La2Ni3As4 (P-4m2) | DFT-HSE06 | theoretical energy gap 0.0 eV
K2CuRhCl6 (P4/mnc) | HSEsol | theoretical energy gap 1.7 eV
FeB2 (Pnma, no. 62) | DFT-HSE06 | theoretical energy gap 1.2 eV
BaSi (Cmcm, no. 63) | DFT-HSE06 | theoretical energy gap 0.0 eV